| Crystal | Symmetry | Method | Result |
|---|---|---|---|
| La2Mn2C3 | C2/m | DFT-r2SCAN | V/N 15.1 Å3/atom |
| rhombohedral Li₂Zn(CO₃)₂ | R3̄ | DFT-r2SCAN | avg. Bader vol. (Li) 3.2 Å^3; avg. Bader vol. (Zn) 8.6 Å^3; avg. Bader vol. (C) 2.8 Å^3; avg. Bader vol. (O) 13.2 Å^3 |